{"formula": "TiGeO₄", "sg": "Cmmm, No. 65", "case": "under uniaxial strain of +1.5% in the [001] direction", "xc": "PET-MAD-S 1.6 (machine-learned potential)", "average volume per atom [Å3/atom]": 9.9}
{"formula": "Fe₂Mn₅CoAl₄", "sg": "I4mm, No. 107", "xc": "MACE-MPA-0 (machine-learned potential)", "average volume per atom [Å3/atom]": 12.2}
{"formula": "L12 ScRh₃", "xc": "HSE06", "mean density of states in a window of roughly ±0.2 eV centred on E_F [states/eV per atom]": 0.607, "average v_F [10⁵ m/s]": 5.324}
{"formula": "ScFBrI", "sg": "R3m", "xc": "r2SCAN+D3(BJ)", "remark": "doubtful", "electron effective mass [m0]": 1.27}
{"formula": "SrBi2O4", "sg": "C2/m", "case": "+1.5% biaxial strain in the (100) plane, other dimensions held", "xc": "r2SCAN+D3(BJ)", "mean NN distance [Å]": 2.123, "minimum first-shell coordination distance d_min of Bi [Å]": 2.009, "maximum distance from Bi to its first-shell neighbors [Å]": 2.299}
{"formula": "Sr₂CaInC", "sg": "P4/mmm, No. 123", "xc": "r2SCAN", "mean density of states in a window of roughly ±0.2 eV centred on E_F [states/eV per atom]": 1.694, "direction-averaged ω_p [eV]": 2.648, "unscreened plasma energy in the basal plane [eV]": 2.615, "ω_p ∥ c [eV]": 2.712, "⟨ρλ⟩ (orientational average) [10⁻¹⁶ Ω m²]": 19.15, "in-plane ρλ product [10⁻¹⁶ Ω m²]": 19.49}
{"formula": "Zn3Ge", "sg": "Pm-3m", "case": "on the lattice of Cu3Ge", "xc": "LDA (VWN)", "mean density of states in a window of roughly ±0.2 eV centred on E_F [states/eV per atom]": 0.268, "average v_F [10⁵ m/s]": 14.12}
{"formula": "Y₂NiAg", "sg": "Amm2, No. 38", "case": "sheared by +2.25% between the [001] and [100] axes", "xc": "MACE-MPA-0 (machine-learned potential)", "remark": "without LO-TO splitting", "highest phonon wavenumber at q = 0 (without LO–TO splitting) [cm^-1]": 167}
{"formula": "K₂LiP", "sg": "R3m, No. 160", "xc": "HSEsol", "calculated direct gap E_g,dir [eV]": 0.935, "hole effective mass m_h* harmonically averaged over directions [m0]": 0.547}
{"formula": "SnCd₃SSe₃", "sg": "R3m, No. 160", "case": "at 1.5 GPa", "xc": "PBEsol+D3(BJ)", "average volume per atom [Å3/atom]": 21.4}
{"formula": "BaO", "sg": "F4̄3m, No. 216", "xc": "LDA", "calculated direct gap E_g,dir [eV]": 3.594, "expt.": "BaO (NaCl type, Fm-3m): smallest direct gap = 3.98 eV (single crystal, 2 K, direct gap at X point)"}
{"formula": "HfGaAl₂", "sg": "P4/mmm, No. 123", "xc": "SG4", "remark": "doubtful", "average v_F [10⁵ m/s]": 7.457}
{"formula": "LiCaRuGa₃", "sg": "R3m, No. 160", "case": "(0001) biaxial strain, ε = -0.75%", "xc": "PBEsol", "remark": "without LO-TO splitting", "highest phonon wavenumber at q = 0 (without LO–TO splitting) [cm^-1]": 344}
{"formula": "SrSbBiO₆", "sg": "P312, No. 149", "xc": "PBEsol+D4", "average high-frequency dielectric constant": 4.037, "mean long-wavelength refractive index": 2.009, "double refraction (n_e − n_o)": -0.285}
{"formula": "C₆Br₄O₆Ru₂", "sg": "C2/m, No. 12", "xc": "r2SCAN+D3(BJ)", "minimum optical phonon frequency ω_min at the Γ point (imaginary modes negative) [cm^-1]": 35.11}
{"formula": "Heusler GdPd₂In", "case": "(001) biaxial strain, ε = +1%", "xc": "r2SCAN", "net magnetic moment μ [Bohr magnetons per atom]": 1.83}